Calculated properties

HSE06 gives Ca2O5Sc2 (space group C2/m, #12) a calculated smallest direct gap of 5.261 eV.

PET-MAD-S 1.6 (machine-learned potential) predicts that Cu2ZnSnSe3Te (space group Cm) (-2.4% biaxial strain in the (001) plane) (remark: without LO-TO splitting) has a top optical phonon of 222 cm-1.

B3LYP predicts that MgZrRhAl (space group F-43m) has a calculated band gap of 1.28 eV.

r2SCAN gives InLiS (space group Cmcm, #63) a lowest optical phonon at the zone centre (negative if imaginary) of 11.40 cm⁻¹.

r²SCAN+D4 predicts that Ag6BiSb (space group Pmm2, #25) has a density of states within about 0.4 eV of the Fermi level of 0.244 states/eV per atom.

r²SCANh gives layered LiNbO2 (under biaxial strain of +1.6% in the (11-20) plane) a calculated smallest direct gap of 2.223 eV.

r2SCAN predicts that ScTiCu (space group P4/nmm) has a phonon-limited resistivity at 300 K of 67.9 μΩ cm.

r2SCAN predicts that Ba2SrSnSe3S (space group Pm) has a volume of 32.3 Å³/atom.